1. quartz-type germanium dioxide(0001) surface, t_film = 17.1 Å: DFT-PBEsol ionization potential (IP) 8.33 eV